Calculated properties

Formula & Symmetry & Case & Theory & Remark & Isotropic hyperfine coupling constant of ⁶⁷Zn [MHz] & ⁶⁷Zn dipolar hyperfine coupling T (A∥ = a$_{iso}$ + 2T) [MHz] \\
\hline
InGaZnO$_{4}$ (IGZO) & P2/m & defect pair of antisite zinc on the gallium sublattice and a missing oxygen atom, Ga and Zn ordered in rows, charge 0, spin 1/2, on the O site with 2 Ga and 2 Zn at a mean 1.99 Å, about Cs symmetry, nucleus: Zn with 4 O at 1.97 to 2.12 Å, part of the defect, 3.35 Å from the atom with the most spin & DD-PBE0 on HSE06 geometries & this charge is never the stable one; the isotropic part lacks core polarization & 58.3 & 3.73 \\
wurtzite ZnO & P63mc & Cu on Zn's site next to a vacancy of O, charge 0, spin 1/2, about Cs symmetry, nucleus: Zn with 3 O at 2.01 Å, 3.03 Å from the atom with the most spin, mean of 2 alike & HSE & this charge is never the stable one; the isotropic part lacks core polarization & -3.46 & 0.15 \\
beta-gallium(III) oxide & - & defect pair of iron incorporated on the gallium sublattice and zinc incorporated on the gallium sublattice, charge +1, spin 3/2, on the Ga site with 4 O at a mean 1.84 Å and the Ga site with 6 O at a mean 2.00 Å, about C1 symmetry, nucleus: Zn with 4 O at 1.88 to 2.07 Å, part of the defect, 3.43 Å from the atom with the most spin & PBEsol on HSE06 geometries & the ground state is unsure; the isotropic part lacks core polarization & -1.58 & 0.98 \\
bixbyite indium(III) oxide & Ia-3 & defect pair of zinc incorporated on the indium sublattice and zirconium incorporated on the indium sublattice, charge +1, spin 1/2, on the In site with 6 O at a mean 2.19 Å and the In site with 6 O at a mean 2.19 Å, about C1 symmetry, nucleus: Zn with 5 O at 2.05 to 2.18 Å, part of the defect, 2.67 Å from the atom with the most spin & HSE & the isotropic part lacks core polarization & -16.6 & 1.07 \\
α-aluminum oxide & R-3c & defect pair of germanium incorporated on the aluminum sublattice and zinc incorporated on the aluminum sublattice, charge -1, spin 1/2, about C3 symmetry, nucleus: Zn with 6 O at 1.93 to 2.22 Å, part of the defect, 2.8 Å from the atom with the most spin & HSE & this charge is never the stable one; the isotropic part lacks core polarization & -1.14 & 0.10 \\